{"formula": "the reaction 3 [AlH(CH3)2]2(g) + 1/2 [ScCl3]2(g) → Al3Sc(s) + 3 Al(CH3)2Cl(g) + 6 CH4(g)", "xc": "optB88-vdW//rev-vdW-DF2", "remark": "this method missed its lab check, putting depositions too far uphill", "reaction energy (electronic) [eV]": -1.56, "Gibbs reaction energy at 200 °C, all gases at 1 bar each [eV]": -4.31, "Gibbs reaction energy at 300 °C, all gases at 1 bar each [eV]": -4.93, "Gibbs reaction energy at 400 °C, all gases at 1 bar each [eV]": -5.53}
{"formula": "the reaction 2 Co(CH2CHCH2)(CO)3(g) + SiH2Cl2(g) → Co2Si(s) + C2H4(g) + 2 C2H2(g) + 6 CO(g) + H2(g) + 2 HCl(g)", "xc": "optB88-vdW//rev-vdW-DF2", "remark": "this method missed its lab check, putting depositions too far uphill", "reaction energy (electronic) [eV]": 9.84, "Gibbs reaction energy at 200 °C, all gases at 1 bar each [eV]": 3.03, "Gibbs reaction energy at 300 °C, all gases at 1 bar each [eV]": 1.78, "Gibbs reaction energy at 400 °C, all gases at 1 bar each [eV]": 0.53}
{"formula": "reaction MoO2Cl2(g) + 8 SiHCl3(g) → MoSi2(s) + 3 SiCl4(g) + 2 SiCl3OH(g) + SiCl2(g) + 6 HCl(g)", "xc": "RPBE//rev-vdW-DF2", "remark": "this method missed its lab check, putting depositions too far uphill", "reaction energy (electronic) [eV]": 2.48, "Gibbs reaction energy at 200 °C, all gases at 1 bar each [eV]": 0.92, "Gibbs reaction energy at 300 °C, all gases at 1 bar each [eV]": 0.58, "Gibbs reaction energy at 400 °C, all gases at 1 bar each [eV]": 0.24}
{"formula": "reaction Co(CO)3(NO)(g) + Al(CH3)3(g) → CoAl(s) + HCN(g) + 4 CO(g) + 5/2 H2(g) + CH3(g)", "xc": "rev-vdW-DF2", "remark": "this method missed its lab check, putting depositions too far uphill", "reaction energy (electronic) [eV]": 4.85, "Gibbs reaction energy at 200 °C, all gases at 1 bar each [eV]": 0.21, "Gibbs reaction energy at 300 °C, all gases at 1 bar each [eV]": -0.61, "Gibbs reaction energy at 400 °C, all gases at 1 bar each [eV]": -1.42}
{"formula": "reaction 3 MoO2Cl2(g) → Mo(s) + 2 MoOCl3(g) + 2 O2(g)", "xc": "optB88-vdW//rev-vdW-DF2", "remark": "this method missed its lab check, putting depositions too far uphill", "reaction energy (electronic) [eV]": 10.55, "Gibbs reaction energy at 200 °C, all gases at 1 bar each [eV]": 9.60, "Gibbs reaction energy at 300 °C, all gases at 1 bar each [eV]": 9.41, "Gibbs reaction energy at 400 °C, all gases at 1 bar each [eV]": 9.22}
{"formula": "reaction 2 Ta(CH3)3Cl2(g) + 26/7 [AlH(CH3)2]2(g) → Ta2Al(s) + 17/7 Al(CH3)3(g) + 43/14 Al(CH3)2Cl(g) + 13/14 AlH(CH3)Cl(g) + 13/2 CH4(g)", "xc": "r²SCAN+rVV10//rev-vdW-DF2", "remark": "this method missed its lab check, putting depositions too far uphill", "reaction energy (electronic) [eV]": -4.48, "Gibbs reaction energy at 200 °C, all gases at 1 bar each [eV]": -8.79, "Gibbs reaction energy at 300 °C, all gases at 1 bar each [eV]": -9.72, "Gibbs reaction energy at 400 °C, all gases at 1 bar each [eV]": -10.64}
{"formula": "reaction Ti(N(CH3)2)4(g) + 7/2 [AlH(CH3)2]2(g) → TiAl2(s) + 4 Al(N(CH3)2)(CH3)2(g) + AlH2(CH3)(g) + 5 CH4(g)", "xc": "optB88-vdW//rev-vdW-DF2", "remark": "this method missed its lab check, putting depositions too far uphill", "reaction energy (electronic) [eV]": -0.73, "Gibbs reaction energy at 200 °C, all gases at 1 bar each [eV]": -3.76, "Gibbs reaction energy at 300 °C, all gases at 1 bar each [eV]": -4.43, "Gibbs reaction energy at 400 °C, all gases at 1 bar each [eV]": -5.07}
{"formula": "the reaction IrF6(g) + 3/2 N2H4(g) → Ir(s) + 3/2 N2(g) + 6 HF(g)", "xc": "RPBE//rev-vdW-DF2", "remark": "this method missed its lab check, putting depositions too far uphill", "reaction energy (electronic) [eV]": -6.57, "Gibbs reaction energy at 200 °C, all gases at 1 bar each [eV]": -10.28, "Gibbs reaction energy at 300 °C, all gases at 1 bar each [eV]": -10.97, "Gibbs reaction energy at 400 °C, all gases at 1 bar each [eV]": -11.68}
{"formula": "reaction WOCl4(g) + 10 SiH3Cl(g) → WSi2(s) + 7 SiCl2(g) + SiO(g) + 15 H2(g)", "xc": "r²SCAN+rVV10//rev-vdW-DF2", "remark": "this method missed its lab check, putting depositions too far uphill", "reaction energy (electronic) [eV]": 10.11, "Gibbs reaction energy at 200 °C, all gases at 1 bar each [eV]": 2.20, "Gibbs reaction energy at 300 °C, all gases at 1 bar each [eV]": 0.74, "Gibbs reaction energy at 400 °C, all gases at 1 bar each [eV]": -0.74}
{"formula": "the reaction NiCp2(g) + 6 SiH2Cl2(g) → NiSi2(s) + 2 CpH(g) + 4 SiHCl3(g) + 3 H2(g)", "xc": "r²SCAN+rVV10//rev-vdW-DF2", "remark": "this method missed its lab check, putting depositions too far uphill", "reaction energy (electronic) [eV]": -2.14, "Gibbs reaction energy at 200 °C, all gases at 1 bar each [eV]": -2.95, "Gibbs reaction energy at 300 °C, all gases at 1 bar each [eV]": -3.11, "Gibbs reaction energy at 400 °C, all gases at 1 bar each [eV]": -3.28}
{"formula": "reaction Ru(C2H5)Cp(CO)2(g) + 5 NH3(g) → Ru(s) + C2H4(g) + 5 HCN(g) + 2 CO(g) + 8 H2(g)", "xc": "RPBE//rev-vdW-DF2", "remark": "this method missed its lab check, putting depositions too far uphill", "reaction energy (electronic) [eV]": 11.76, "Gibbs reaction energy at 200 °C, all gases at 1 bar each [eV]": 3.18, "Gibbs reaction energy at 300 °C, all gases at 1 bar each [eV]": 1.81, "Gibbs reaction energy at 400 °C, all gases at 1 bar each [eV]": 0.43}
{"formula": "gas-to-solid reaction forming one TiSi2(s) from TiBr4(g) and 2 SiH4(g), with 2 H2(g) and 4 HBr(g) as by-products", "xc": "optB88-vdW//rev-vdW-DF2", "remark": "this method missed its lab check, putting depositions too far uphill", "reaction energy (electronic) [eV]": 3.47, "Gibbs reaction energy at 200 °C, all gases at 1 bar each [eV]": 1.68, "Gibbs reaction energy at 300 °C, all gases at 1 bar each [eV]": 1.34, "Gibbs reaction energy at 400 °C, all gases at 1 bar each [eV]": 1.00}
{"formula": "the reaction Ti(CH3CH(CH3)O)4(g) + 27/11 Al(CH3)3(g) → TiAl(s) + 16/11 Al(CH3CH(CH3)O)(CH3)2(g) + 28/11 CH3CHCH2(g) + 7/11 CH3CCH(g) + 28/11 CO(g) + 147/22 H2(g)", "xc": "rev-vdW-DF2", "remark": "this method missed its lab check, putting depositions too far uphill", "reaction energy (electronic) [eV]": 11.07, "Gibbs reaction energy at 200 °C, all gases at 1 bar each [eV]": 3.02, "Gibbs reaction energy at 300 °C, all gases at 1 bar each [eV]": 1.66, "Gibbs reaction energy at 400 °C, all gases at 1 bar each [eV]": 0.29}
{"formula": "reaction 3 MoH2Cp2(g) + SiCl4(g) + 8 H2(g) → Mo3Si(s) + 3 CpH(g) + 15/2 C2H4(g) + 4 HCl(g)", "xc": "RPBE//rev-vdW-DF2", "remark": "this method missed its lab check, putting depositions too far uphill", "reaction energy (electronic) [eV]": -0.16, "Gibbs reaction energy at 200 °C, all gases at 1 bar each [eV]": -2.44, "Gibbs reaction energy at 300 °C, all gases at 1 bar each [eV]": -3.14, "Gibbs reaction energy at 400 °C, all gases at 1 bar each [eV]": -3.79}
{"formula": "the reaction 3 Al(CH3CH(CH2)CH3)3(g) + 1/3 [CuCl]3(g) → CuAl2(s) + Al(CH3CH(CH2)CH3)2Cl(g) + 7 CH3C(CH2)CH3(g) + 7/2 H2(g)", "xc": "RPBE//rev-vdW-DF2", "remark": "this method missed its lab check, putting depositions too far uphill", "reaction energy (electronic) [eV]": 1.55, "Gibbs reaction energy at 200 °C, all gases at 1 bar each [eV]": -5.18, "Gibbs reaction energy at 300 °C, all gases at 1 bar each [eV]": -6.38, "Gibbs reaction energy at 400 °C, all gases at 1 bar each [eV]": -7.58}
{"formula": "the reaction Ru(tmm)(CO)3(g) + 6 AlH3(N(CH3)3)(g) → RuAl6(s) + CH3C(CH2)CH3(g) + 6 N(CH3)3(g) + 3 CO(g) + 8 H2(g)", "case": "tmm: trimethylenemethane", "xc": "optB88-vdW//rev-vdW-DF2", "remark": "this method missed its lab check, putting depositions too far uphill", "reaction energy (electronic) [eV]": 0.24, "Gibbs reaction energy at 200 °C, all gases at 1 bar each [eV]": -6.71, "Gibbs reaction energy at 300 °C, all gases at 1 bar each [eV]": -8.09, "Gibbs reaction energy at 400 °C, all gases at 1 bar each [eV]": -9.47}